Simulation summary

formula; symmetry; case; theory; density of states within about 0.2 eV of the Fermi energy [states/eV per atom]
YCl; R-3m; sheet, 1 layer; rev-vdW-DF2; 1.644